Computed values

DFT-r2SCAN predicts that tungsten disilicide (I4/mmm) (remark: not checked against measurements) has a bulk ballistic conductance per area at 300 K (along [001]) of 0.135 ×10¹⁵ S/m². transition-state theory on PBE0-D3(BJ) gives the gas-phase reaction Ca(iPr-amd)2 + H2O → Ca(OH)(iPr-amd) + HiPr-amd (iPr-amd: N,N'-diisopropylacetamidinato) (remark: not checked against measurements; the saddle lies below the separated products; the reactants first form a complex; the barrier from the reactants' complex may be much higher) a log10 of the rate per molecule in s⁻¹ under 100 Pa of the co-reactant (200 °C) of 4.8, a log10 of the rate per molecule in s⁻¹ under 100 Pa of the co-reactant (300 °C) of 5.6 and a log10 of the rate per molecule in s⁻¹ under 100 Pa of the co-reactant (400 °C) of 6.2.